First-principles data

Y3MoN5 [P21/m] by HSE06 hybrid DFT -> computed energy gap 2.2 eV